compound & system & functional & remark & result \\
\hline
a free-standing (101) film of 8 cation layers cut from polar orthorhombic (Pca21) ZrO2 & polar axis c, at -3% biaxial strain, bare, faces named by its polarization as cut & r²SCAN+rVV10 & not checked against measurements & tension-positive in-plane stress of the strain-matched bulk in the direction of the 4.91 Å cell edge -12.82 GPa; in-plane σ_bulk perpendicular to the 4.91 Å cell edge at the same strain (σ > 0 in tension) -12.34 GPa; unsigned in-plane shear stress of the strain-matched bulk in the direction of the 4.91 Å cell edge 0.06 GPa \\
freestanding (010)-oriented antipolar Pbca Hf0.5Zr0.5O2 thin film with a thickness of 6 cation layers & Miller indices referred to a 10.0 × 5.2 × 5.1 Å cell, alternating Hf and Zr planes, under -3% biaxial strain, clean surfaces & r²SCAN+rVV10 & not checked against measurements & tension-positive in-plane stress of the strain-matched bulk in the direction of the 4.91 Å cell edge -12.32 GPa; in-plane σ_bulk perpendicular to the 4.91 Å cell edge at the same strain (σ > 0 in tension) -11.36 GPa; unsigned in-plane shear stress of the strain-matched bulk in the direction of the 4.91 Å cell edge 0.01 GPa; surface stress component parallel to the 4.91 Å lattice vector (positive = tensile) 1.76 N/m; surface stress ⊥ 4.91 Å cell edge (+ tensile, − compressive) 0.87 N/m; magnitude of the surface shear stress along the 4.91 Å cell edge 1.67 N/m \\